Calculated properties

* rhombohedral Ti4SnTe8 (titanium tin telluride) (R-3m, No. 166), antimony substitutional on tellurium (Sb_Te) (4-fold site), 1 of 16 replaced: hybrid DFT (HSE06) computed gap between filled and empty levels 0.000 eV